Computed values

With HSE06 (relaxed in HSE06), we obtain for interstitial O in amorphous InGaZnO4 (cooled at 270 K/ps) (at a site where it rests at charge 0 as a peroxide ion, with O bonded to Ga at 1.90 Å, Ga at 2.04 Å, and O bonded to In at 2.31 Å, Zn at 2.31 Å, In at 2.63 Å) (remark: a learned potential made the glass; not checked against measurements, and a related check on crystals missed; one site in one model) a transition level below conduction band (0/-1) of 0.55 eV, a transition level below conduction band (-1/-2) of 1.41 eV, a transition level above valence band (0/-2) of 1.52 eV, a transition level above valence band (0/-1) of 1.95 eV and a transition level above valence band (-1/-2) of 1.10 eV. Calculations on a Si atom (in ClH2OSi; bonded to H, O and Cl, and to O of the surface) of the adsorbed product of the step O-SiHCl2* + H2O → O-SiHCl(OH)* + HCl (earlier: SiHCl3 binds at O-H and loses Cl as HCl) on a-SiO2 (4.1 OH/nm²) (surface coverage 0.69 nm⁻²) with HSE06 ΔSCF on r²SCAN+rVV10 geometries (remark: its lab check passed, but had no case like this; one small patch, and a learned potential made the glass; the surface is metastable, as it has a lower form; the product may have lower forms) yield a core-level Si 2p3/2 binding energy (from the vacuum level of the adsorbate-free surface, calibrated to one measured line) of 108.60 eV and a core-level Si 2p3/2 binding-energy shift (relative to the substrate's own line) of -0.31 eV.